When the neutral Y vacancy in AgCa3S8Y3 (No. 166) (30-atom host supercell, chemical potentials taken from the elemental phases) is calculated with r²SCAN+rVV10, the formation energy E_f is 6.4 eV.
We ran hybrid DFT (HSE06) on the neutral As vacancy (site 4 of 5) in Al7As5GaP3 (No. 6) (32-atom host supercell, chemical potentials taken from the elemental phases) (remark: doubtful: it includes the strain energy of another functional's geometry) and found that its formation energy E_f is 4.5 eV.
We ran MACE-MPA-0 (machine-learned potential) on a neutral Mg vacancy (site 2 of 3) in Mg5Zn (P4/mmm) (54-atom cell, Zn-rich) and found that its formation energy E_f is 0.8 eV.
We ran MS-PBEl on the neutral Ag vacancy (site 3 of 3) in Ag4Ba2Bi3Sb (No. 115) (30-atom host supercell, chemical potentials taken from the elemental phases) (remark: doubtful: it includes the strain energy of another functional's geometry) and found that its formation energy E_f is 0.5 eV.